First-principles data

LAK on r2SCAN geometries run on Fd-3m Ge_(1−x)Be_x with x = 1.56% (6.8×10²⁰ substitutional Be atoms per cm³), neutral dopants in a periodic supercell, undoped r2SCAN lattice parameters, without SOC, CBM taken at L (remark: not checked against measurements) finished: number of free holes per dopant = 2
HSE06 on r2SCAN geometries run on heavily mercury-doped InP (F-43m, 1.2×10²¹ dopant atoms/cm³ on 6.25% of the indium sites), periodic dopant array, charge state q = 0, cell fixed to the undoped r2SCAN+rVV10 lattice, no SOC (remark: not checked against measurements) finished: number of free holes per dopant = 1, calculated band gap of the undoped host = 1.389 eV